DFT results

W3MoS2Se6, nanosheet, ε_biax = +3% in plane by LAK (remark: doubtful) → E_vac − E_CBM 4.16 eV
GeSe, sheet, +2% biaxial strain in its plane by PBEsol → E_vac − E_CBM 3.58 eV
MoNbS4, nanosheet by SCAN → E_vac − E_CBM 5.96 eV
GaTlTe2, nanosheet, uniaxially strained in-plane by -0.75%, normal to a shortest lattice vector by HSE06@PBE (remark: doubtful) → E_vac − E_CBM 3.79 eV
Ge4SSeTe2, nanosheet, ε_biax = +0.8% in plane by vdW-DF-cx → E_vac − E_CBM 3.71 eV
TiSnS4, sheet, +2% biaxial strain in its plane by PBE → E_vac − E_CBM 6.34 eV
ScGe2SbS5, nanosheet, ε_biax = +2% in plane by PBE (remark: doubtful) → E_vac − E_CBM 5.68 eV
MoWS4, nanosheet by HSE06 → E_vac − E_CBM 4.01 eV
InS, nanosheet by PBEsol → E_vac − E_CBM 4.76 eV
BiSb3Te6, nanosheet by HSE06 → E_vac − E_CBM 4.19 eV
GaAlIn4Te6, nanosheet by HSE06@PBE (remark: doubtful) → E_vac − E_CBM 3.51 eV
InBiSe3, nanosheet by PBE+rVV10L (remark: doubtful) → E_vac − E_CBM 4.69 eV
GeSb2SeTe3, nanosheet, ε_biax = +2.4% in plane by RPBE (remark: doubtful) → E_vac − E_CBM 5.00 eV
BiSc3Se2Te4, sheet by PBE (remark: doubtful) → E_vac − E_CBM 4.97 eV
BiSbTe3, sheet, +1.6% biaxial strain in its plane by HSEsol (remark: doubtful) → E_vac − E_CBM 4.65 eV
Mn2PSbS6, nanosheet, same cell size and shape as Mn2PAsS6 by PBE (remark: doubtful) → E_vac − E_CBM 4.76 eV
SnGeSb4Te8, sheet by PBEsol (remark: doubtful) → E_vac − E_CBM 4.95 eV
CdSeMoO6, nanosheet, ε_biax = +0.5% in plane by LDA → E_vac − E_CBM 5.59 eV
Cd2AsBr, nanosheet, uniaxially strained in-plane by +0.8%, normal to a shortest lattice vector by r²SCAN (remark: doubtful) → E_vac − E_CBM 4.40 eV
TlGaSSe, sheet by LDA (remark: doubtful) → E_vac − E_CBM 5.62 eV
BiSbS3, sheet, +1.6% biaxial strain in its plane by optB88-vdW (remark: doubtful) → E_vac − E_CBM 5.84 eV
HfSeTe, nanosheet by HSE06 → E_vac − E_CBM 4.82 eV
AuCl, nanosheet by PBE+D3 → E_vac − E_CBM 3.54 eV
SnCaO2, nanosheet, ε_biax = -1.6% in plane by PBE → E_vac − E_CBM 1.92 eV
SnSeTe, sheet, +3.6% biaxial strain in its plane by PW91 (remark: doubtful) → E_vac − E_CBM 5.36 eV
ZrHfS4, nanosheet, uniaxially strained in-plane by +1%, normal to a shortest lattice vector by optB88-vdW → E_vac − E_CBM 5.52 eV
WTe2, nanosheet by r²SCAN → E_vac − E_CBM 3.75 eV
ScBiSeTe2, nanosheet, uniaxial strain of +4.8% parallel to the shortest primitive vector by HSEsol → E_vac − E_CBM 4.67 eV
GaIn2Se3, nanosheet, uniaxial strain of +1% parallel to the shortest primitive vector, no Poisson relaxation by WC → E_vac − E_CBM 4.09 eV
PbSn3S2Se2, nanosheet, ε_biax = +0.75% in plane by PBEsol (remark: doubtful) → E_vac − E_CBM 3.42 eV
CrMoO6, sheet, -0.5% biaxial strain in its plane by rSCAN (remark: doubtful) → E_vac − E_CBM 7.67 eV
WCu2S4, nanosheet, ε_biax = +1% in plane by rev-vdW-DF2 → E_vac − E_CBM 4.21 eV